crystal & space group & case & theory & remark & result \\
\hline
Pt5Se7Te3 & P3m1 & neutral Pt vacancy (VPt) (site 2 of 5), supercell of 45 atoms & r2SCAN+D3(BJ) & - & density of states within about 0.4 eV of the Fermi energy 0.277 states/eV per atom \\
RuRh4 & C2/m & - & r2SCAN & - & density of states within about 0.4 eV of the Fermi energy 1.183 states/eV per atom; polycrystalline shear modulus in the Voigt-Reuss-Hill approximation 175.1 GPa; Young's modulus (Voigt–Reuss–Hill average) 437.9 GPa; νH 0.251; longitudinal wave velocity of the polycrystalline aggregate 6.500 km/s; polycrystalline shear wave velocity 3.750 km/s \\
HfSnS3Te & Cm & neutral Hf vacancy (VHf) (4-fold site), supercell of 24 atoms & vdW-DF-C09 & - & density of states within about 0.4 eV of the Fermi energy 0.085 states/eV per atom \\
L10 VIr & P4/mmm & - & rev-vdW-DF2 & - & density of states within about 0.4 eV of the Fermi energy 1.077 states/eV per atom \\
CaLa2Cu4Si4 & Immm & neutral Si vacancy (3-fold site), 33-atom cell & HSE06 & - & density of states within about 0.4 eV of the Fermi energy 0.338 states/eV per atom \\
BaMgCuAs2 & I-4m2 & substitutional Ca on the Mg site (CaMg), 1/5 substitution & BLYP & - & density of states within about 0.4 eV of the Fermi energy 0.485 states/eV per atom \\
Fe5CoNi4 & P4/mmm & substitutional Li on the Ni site (LiNi) (site 2 of 2), Li doping level: 25% & SOGGA11 & - & density of states within about 0.4 eV of the Fermi energy 1.225 states/eV per atom; spin polarization P close to the Fermi level -9.70 %; cell spin magnetic moment 14.47 Bohr magnetons; highest spin magnetic moment among all atomic sites 2.383 Bohr magnetons \\
Mn2ZnO6 & P-31m & - & PBEsol & - & density of states within about 0.4 eV of the Fermi energy 0.441 states/eV per atom; spin polarization P close to the Fermi level 97.86 %; highest spin magnetic moment among all atomic sites 1.921 Bohr magnetons \\
Ca2PtAu & Fm-3m & substitutional Y on the Ca site (YCa), 1/16 substitution & r2SCAN+SOC & - & density of states within about 0.4 eV of the Fermi energy 0.476 states/eV per atom \\
NbWAlC & P-3m1 & neutral antisite Al on the Nb sublattice (AlNb), supercell of 32 atoms & MS1 & - & density of states within about 0.4 eV of the Fermi energy 0.395 states/eV per atom \\
PdNi3In6 & P3m1 & neutral interstitial C atom (C_{i}), supercell of 30 atoms & HSE06 & - & density of states within about 0.4 eV of the Fermi energy 0.247 states/eV per atom \\
hexagonal Co3N & - & - & r2SCAN+rVV10 & - & density of states within about 0.4 eV of the Fermi energy 0.993 states/eV per atom; spin polarization P close to the Fermi level -66.66 %; highest spin magnetic moment among all atomic sites 1.314 Bohr magnetons \\
La2Ir3AgGa4 & P-4m2 & neutral Ga vacancy (VGa) (site 2 of 3), supercell of 30 atoms & PBEsol & - & density of states within about 0.4 eV of the Fermi energy 0.634 states/eV per atom \\
Sr4SbP2 & I-42d & substitutional Ge on the Sb site (GeSb), 1/4 substitution & r2SCAN & - & density of states within about 0.4 eV of the Fermi energy 0.699 states/eV per atom \\
Mg5Hf3 & P4/mmm & - & PBEsol & - & density of states within about 0.4 eV of the Fermi energy 0.649 states/eV per atom \\
Nb2Mo2S7Se & Pm & - & BEEF-vdW & - & density of states within about 0.4 eV of the Fermi energy 0.534 states/eV per atom \\
Mo2VReTe8 & Pmm2 & - & r2SCAN+rVV10 & - & density of states within about 0.4 eV of the Fermi energy 0.310 states/eV per atom; spin polarization P close to the Fermi level -2.18 %; highest spin magnetic moment among all atomic sites 1.274 Bohr magnetons \\
Sc8FeCu2 & C2/m & neutral Fe-on-Cu antisite, 33-atom cell & HSE06 & - & density of states within about 0.4 eV of the Fermi energy 0.545 states/eV per atom \\
Ca4Zn2Al & R-3m & - & r2SCAN & - & density of states within about 0.4 eV of the Fermi energy 0.631 states/eV per atom \\
EuCdSn & P6_3mc & substitutional Ga on the Sn site (GaSn), 1/12 substitution & r2SCAN & doubtful & density of states within about 0.4 eV of the Fermi energy 2.261 states/eV per atom \\
BaAg6In6 & C2/m & neutral Ba-on-In antisite (site 1 of 3), 26-atom cell & SOGGA & - & density of states within about 0.4 eV of the Fermi energy 0.369 states/eV per atom \\
Zr2PtGeSi & C2/m & - & LDA & - & density of states within about 0.4 eV of the Fermi energy 0.482 states/eV per atom \\
Y3AsS2 & Immm & neutral S interstitial, 30-atom cell & r2SCAN & - & density of states within about 0.4 eV of the Fermi energy 0.311 states/eV per atom \\
TiNb2Ru4Al & R-3m & - & LDA & - & density of states within about 0.4 eV of the Fermi energy 0.595 states/eV per atom \\
face-centered cubic Co & - & substitutional Hf impurity (HfCo), Hf doping level: 6.25% & v2-sregTM & - & density of states within about 0.4 eV of the Fermi energy 0.899 states/eV per atom; spin polarization P close to the Fermi level -69.48 %; cell spin magnetic moment 24.38 Bohr magnetons; highest spin magnetic moment among all atomic sites 1.885 Bohr magnetons \\
Ca2Ag3AlSn4 & P-4m2 & neutral Ag self-interstitial (Ag_{i}), supercell of 30 atoms & OFR2 & - & density of states within about 0.4 eV of the Fermi energy 0.223 states/eV per atom \\
B2 IrAl & - & substitutional As on the Ir site (AsIr), 1/16 substitution & AM05 & - & density of states within about 0.4 eV of the Fermi energy 0.309 states/eV per atom \\
W & Pm-3n & Sn substituting for W (14-fold site), 1 in 32 & MS0 & - & density of states within about 0.4 eV of the Fermi energy 0.462 states/eV per atom \\
YPtGa4 & P2_1/m & - & r2SCAN & - & density of states within about 0.4 eV of the Fermi energy 0.248 states/eV per atom \\
Ti2WMoTe8 & Pmm2 & - & r2SCAN-L & - & density of states within about 0.4 eV of the Fermi energy 0.681 states/eV per atom \\
GeSi6C & R3m & substitutional Ga on the Ge site (GaGe), 1/4 substitution & r2SCAN & - & density of states within about 0.4 eV of the Fermi energy 0.117 states/eV per atom \\
Zr6CoGa2 & P-62m & - & HSEsol & - & density of states within about 0.4 eV of the Fermi energy 0.813 states/eV per atom \\